First-principles data

Calculations on HCHO/α-quartz SiO2(0001), geminal silanol density 9.7 nm⁻² (coverage 0.70 per nm², reacted: CH3O2 (with OH from the surface, on Si)) with r2SCAN+rVV10 (remark: this method missed its lab check; other products may be lower) yield a reactive adsorption energy from the gas (negative if exothermic) of -0.84 eV.

Calculations on BCl3 adsorption on OH- and H-covered Si(100)-2×1, one OH and one H per dimer, all OH on the same side of the row (coverage 0.85 per nm², reacted: split into BOHCl2 (with OH from the surface, unbound) and Cl (on Si), 1 B-Cl bond opened) with ωB97M-V//r2SCAN+rVV10 (remark: not checked against measurements; other products may be lower) yield a reactive adsorption energy from the gas (negative if exothermic) of -1.36 eV.

With rev-vdW-DF2//r2SCAN+rVV10, we obtain for SiF4 adsorbed at the a-Al2O3 surface with an F density of 7.2 per nm² (coverage 0.90 per nm², reacted: split into SiF3 (on Al, F and O) and F (on Al), 1 Si-F bond opened) (remark: not checked against measurements; one small patch, and a learned potential made the glass; the surface is metastable, as it has a lower form; other products may be lower) a reactive adsorption energy from the gas (negative if exothermic) of -1.20 eV.

Calculations on HCl adsorbed on a bare amorphous HfO2 slab (coverage 0.84 per nm², reacted: split into Cl (on Hf) and H (on O), 1 Cl-H bond opened) with ωB97M-V//r2SCAN+rVV10 (remark: not checked against measurements; one small patch, and a learned potential made the glass; other products may be lower) yield a reactive adsorption energy from the gas (negative if exothermic) of -2.80 eV.